Simulation summary

cubic Y2O3 (Ia-3), Ca on Y's site next to Hf on Y's site, charge -1, spin 1/2, on the Y site with 6 O at a mean 2.28 Å and the Y site with 6 O at a mean 2.28 Å, about C1 symmetry, nucleus: Ca with 6 O at 2.35 to 2.46 Å, part of the defect, 5.4 Å from the atom with the most spin; HSE06 hybrid DFT (remark: the isotropic part lacks core polarization); isotropic hyperfine coupling constant a<sub>iso</sub> of ⁴³Ca -0.46 MHz; anisotropic ⁴³Ca hyperfine constant b (A∥ = a + 2b) -0.02 MHz